{"compound": "triclinic CrAg2RbCl8", "space_group": "P-1", "method": "r²SCAN+U+rVV10", "m_e* (DOS) [m_0]": 11, "conduction band effective density of states N_c at 300 K [per cm³]": 9.1e+20, "energy offset of the next same-spin conduction band [eV]": 0.12, "hole effective mass [m_0]": 4.1, "valence-band density-of-states effective mass [m_0]": 6.8, "effective DOS N_v (T = 300 K) [per cm³]": 4.4e+20}
{"compound": "trigonal CaBa2Po3", "space_group": "P-3m1", "method": "r²SCAN+rVV10", "mean Bader atomic volume of barium [Å^3]": 30.0, "mean Bader atomic volume of calcium [Å^3]": 16.1, "mean Bader atomic volume of polonium [Å^3]": 57.9}
{"compound": "orthorhombic CuLuS2", "space_group": "Pnma", "method": "r2SCAN", "nearest-neighbour Cu–S distance [Å]": 2.29, "nearest-neighbour Lu–S distance [Å]": 2.61}
{"compound": "KOs2O6", "space_group": "P-1", "method": "r2SCAN", "stiffness matrix element C24 [GPa]": 18.6, "stiffness matrix element C25 [GPa]": -17.8, "stiffness matrix element C26 [GPa]": 34.8, "stiffness matrix element C34 [GPa]": 1.5, "stiffness matrix element C35 [GPa]": -30.5, "stiffness matrix element C36 [GPa]": 22.7}
{"compound": "RbH3Cl4", "space_group": "R-3c", "method": "r2SCAN", "Rb 4p orbital occupancy per atom": 6.0, "normalized first moment of the occupied Rb 4p projected density of states about the VBM [eV]": -8.18, "H 1s orbital occupancy per atom": 0.4, "normalized first moment of the occupied H 1s projected density of states about the VBM [eV]": -4.47, "Cl 3p orbital occupancy per atom": 5.5, "normalized first moment of the occupied Cl 3p projected density of states about the VBM [eV]": -1.05}
{"compound": "rhombohedral Re2NiRa4O12", "space_group": "R-3m", "method": "r²SCAN+U shifted to the HSE06 gap", "ordinary index n_o at 589 nm (E ⊥ c)": 2.40, "RI at 589 nm (along c)": 2.37}
{"compound": "monoclinic NpBa2Rb3O6", "space_group": "C2/m", "method": "HSE06", "theoretical minimum direct band gap [eV]": 3.02}
{"compound": "CaCeAs2", "space_group": "R-3m", "method": "r²SCAN+rVV10", "effective mass of conduction electrons within the a–b plane [m_0]": 33, "effective mass of electrons along the crystallographic c axis [m_0]": 28}